First-principles data

r²SCAN+rVV10 run on arsenic dangling bond backed by two Ga atoms and one As atom, near an Al2O3/GaAs(001) (As-terminated) interface, 1.2 Å into the GaAs from interface 1, the upper As-terminated (001) face of GaAs against Al2O3, total charge 0, reaction: among the atoms of As• + HCl, a step that breaks Cl-H and forms As-H (remark: one path at one site in one model; not checked against measurements) finished: energy of reaction (final minus initial state) = -1.73 eV